We ran DFT-r2SCAN on LaLuO3 (space group P-6m2) and found that its elastic constant C44 is 29.30 GPa, its Poisson's ratio (Hill average) is 0.348, its longitudinal speed of sound in a polycrystal is 5.216 km/s, its transverse speed of sound in a polycrystal is 2.521 km/s and its elastic Debye temperature is 310.4 K. We ran MACE-MPA-0 (machine-learned potential) on La2Pd4P3 (space group I-4m2) and found that its elastic constant C44 is 31.79 GPa, its Poisson's ratio (Hill average) is 0.350, its longitudinal speed of sound in a polycrystal is 4.546 km/s, its transverse speed of sound in a polycrystal is 2.184 km/s and its elastic Debye temperature is 273.5 K. When ScIr2Ga4 (space group R-3m, no. 166) is calculated with PET-MAD-S 1.6 (machine-learned potential), the elastic constant C44 is 28.26 GPa, the Poisson's ratio (Hill average) is 0.372, the longitudinal speed of sound in a polycrystal is 4.179 km/s, the transverse speed of sound in a polycrystal is 1.889 km/s and the elastic Debye temperature is 250.7 K. When Co2CuAl3 (space group P4/mmm, no. 123) is calculated with MACE-MPA-0 (machine-learned potential), the elastic constant C44 is 112.5 GPa, the Poisson's ratio (Hill average) is 0.290, the longitudinal speed of sound in a polycrystal is 6.757 km/s, the transverse speed of sound in a polycrystal is 3.675 km/s and the elastic Debye temperature is 532.7 K. We ran PET-MAD-S 1.6 (machine-learned potential) on Ba3SrSi8 (space group P-3m1, no. 164) and found that its elastic constant C44 is 46.38 GPa, its highest zone-centre vibration of the computed cell is 408.2 cm⁻¹, its energy of mixing from BaSi2 and SrSi2 in the P-3m1 structure is 4.338 meV/atom, its Poisson's ratio (Hill average) is 0.241, its longitudinal speed of sound in a polycrystal is 4.817 km/s and its transverse speed of sound in a polycrystal is 2.815 km/s. When PtNi2Si4 (space group R-3m, no. 166) is calculated with PET-OMat-S (machine-learned potential), the elastic constant C44 is 72.99 GPa, the Poisson's ratio (Hill average) is 0.336, the longitudinal speed of sound in a polycrystal is 5.736 km/s, the transverse speed of sound in a polycrystal is 2.849 km/s and the elastic Debye temperature is 395.9 K. We ran MACE-MPA-0 (machine-learned potential) on BeHgZn2S4 (space group R3m, no. 160) and found that its elastic constant C44 is 24.04 GPa, its Poisson's ratio (Hill average) is 0.316, its longitudinal speed of sound in a polycrystal is 4.587 km/s, its transverse speed of sound in a polycrystal is 2.378 km/s and its elastic Debye temperature is 290.7 K. When Ta4VGe3 (space group I4/mcm) is calculated with PET-OMAD-S (machine-learned potential), the elastic constant C44 is 78.78 GPa, the Poisson's ratio (Hill average) is 0.282, the longitudinal speed of sound in a polycrystal is 5.000 km/s, the transverse speed of sound in a polycrystal is 2.757 km/s and the elastic Debye temperature is 365.9 K.